At the GGA-PBEsol level, a Ti₂CN(11-20) slab (space group R-3m) (7.5 Å thick) shows a density of states within about 0.2 eV of the Fermi energy of 0.338 states/eV per atom.
At the r2SCAN+rVV10 level, the (110) surface of EuB6 (space group Pm-3m) (5.8 Å film) (remark: doubtful) shows a density of states within about 0.2 eV of the Fermi energy of 0.414 states/eV per atom and a degree of spin polarisation around EF of 62.79 %.
At the GGA-PBE level, a (110)-oriented surface of AgSe (silver selenide) (space group F-43m) (6.3 Å thick) shows a density of states within about 0.2 eV of the Fermi energy of 1.387 states/eV per atom.
According to GGA-PBE, a FeB-type TiSi(100) slab (9.6 Å thick) has a density of states within about 0.2 eV of the Fermi energy of 0.538 states/eV per atom.
At the r²SCAN level, the (100) surface of WGeSi (space group C2/m) (4.0 Å film) shows a density of states within about 0.2 eV of the Fermi energy of 0.894 states/eV per atom.
At the r2SCAN+SOC level, a TaMoCN(11-20) slab (space group P3m1) (7.3 Å thick) shows a density of states within about 0.2 eV of the Fermi energy of 0.364 states/eV per atom.
At the GGA-PBE level, a PdSeS(001) slab (space group P2₁/c) (11.6 Å thick) shows a density of states within about 0.2 eV of the Fermi energy of 0.280 states/eV per atom.
According to MS2, body-centered tetragonal In has a density of states within about 0.2 eV of the Fermi energy of 0.467 states/eV per atom and an average Fermi velocity of 15.37 10⁵ m/s.
According to GGA-PBEsol, a (100)-oriented surface of Ca-Ga compound CaGa (space group Cmcm) (7.9 Å thick) has a density of states within about 0.2 eV of the Fermi energy of 0.580 states/eV per atom.
According to PW91, Ta₃CN₂ (space group Amm2) has a density of states within about 0.2 eV of the Fermi energy of 0.219 states/eV per atom.
At the GGA-PBEsol level, NiSnSb₂ (nickel tin antimonide) (space group R3m) shows a density of states within about 0.2 eV of the Fermi energy of 0.627 states/eV per atom and an average Fermi velocity of 5.657 10⁵ m/s.
According to optB88-vdW, rock-salt ZrN (space group Fm-3m) has a density of states within about 0.2 eV of the Fermi energy of 0.330 states/eV per atom and an average Fermi velocity of 10.24 10⁵ m/s.
At the PW91 level, a Ni(001) slab (3.5 Å thick) shows a density of states within about 0.2 eV of the Fermi energy of 1.585 states/eV per atom, a degree of spin polarisation around EF of -74.93 % and a maximum site-projected spin moment of 0.726 μ_B.
At the GGA-PBE level, a L12 Cu₃Au(111) slab (8.8 Å thick) (remark: doubtful) shows a density of states within about 0.2 eV of the Fermi energy of 0.206 states/eV per atom.
At the GGA-PBEsol level, TaNbN₂ (tantalum niobium nitride) (space group P-6m2) shows a density of states within about 0.2 eV of the Fermi energy of 0.077 states/eV per atom, a polycrystalline shear modulus in the Voigt-Reuss-Hill approximation of 243.8 GPa, a polycrystalline Young's modulus (Hill) of 594.3 GPa, a c11 of 642.0 GPa, a c12 of 219.9 GPa and a c13 of 155.3 GPa.
At the GGA-PBE level, C49 HfSi2 (space group Cmcm) shows a density of states within about 0.2 eV of the Fermi energy of 0.225 states/eV per atom.
According to LDA, a sheet of NbW3S4Se4 (space group R3m) (2 layers) has a density of states within about 0.2 eV of the Fermi energy of 0.385 states/eV per atom.
According to GGA-PBEsol, a (11-20)-oriented surface of Mn-Fe-Ni compound MnFeNi (space group P3m1) (6.1 Å thick) (remark: doubtful) has a density of states within about 0.2 eV of the Fermi energy of 1.609 states/eV per atom.
According to GGA-PBE, a Zr₃CN₂(010) slab (space group Immm) (4.6 Å thick) has a density of states within about 0.2 eV of the Fermi energy of 0.476 states/eV per atom.
According to GGA-PBE, a (110)-oriented surface of FeCoB (iron cobalt boride) (space group Fmmm) (3.6 Å thick) has a density of states within about 0.2 eV of the Fermi energy of 0.819 states/eV per atom, a degree of spin polarisation around EF of -42.88 % and a maximum site-projected spin moment of 2.423 μ_B.
At the GGA-PBEsol level, a (110) thin film of K-Hg compound KHg₂ (thickness ~11 Å, Zn replacing the outermost Hg atoms) (remark: doubtful) shows a density of states within about 0.2 eV of the Fermi energy of 0.461 states/eV per atom.
According to GGA-PBEsol, the (110) surface of Fe2CoNi (space group Pmmm) (4.0 Å film) has a density of states within about 0.2 eV of the Fermi energy of 1.021 states/eV per atom, a degree of spin polarisation around EF of -60.53 % and a maximum site-projected spin moment of 2.765 μ_B.
At the GGA-PBEsol level, a (110)-oriented surface of TaNbC₂ (tantalum niobium carbide) (space group P4/mmm) (8.9 Å thick) (remark: doubtful) shows a density of states within about 0.2 eV of the Fermi energy of 0.421 states/eV per atom.
According to LDA, a free-standing 2D crystal of ZrTe₂ (zirconium telluride) (space group P-3m1) (3 monolayers) has a density of states within about 0.2 eV of the Fermi energy of 0.326 states/eV per atom.